Computed values

[r2SCAN] FrTl2Cl3 [I4/mmm], neutral Tl-on-Fr antisite, 30-atom cell: avg. 1NN radial relaxation around the defect (+ outward, − inward) = -0.192 angstrom, max. displacement of host atoms = 0.245 angstrom
[r2SCAN] HfN₆Ti₃Zr₂ [P2/m, monoclinic], V_{Ti}[0] (site 1 of 2), 24 atoms per supercell: avg. 1NN radial relaxation around the defect (+ outward, − inward) = 0.145 angstrom, max. displacement of host atoms = 0.147 angstrom
[r2SCAN] La7In [Fm-3m], neutral In vacancy, 32-atom cell: avg. 1NN radial relaxation around the defect (+ outward, − inward) = 0.178 angstrom, max. displacement of host atoms = 0.178 angstrom
[r2SCAN] AlN₃SiSr [P2₁, monoclinic], Si_{Al}[0], 48 atoms per supercell: avg. 1NN radial relaxation around the defect (+ outward, − inward) = -0.104 angstrom, max. displacement of host atoms = 0.149 angstrom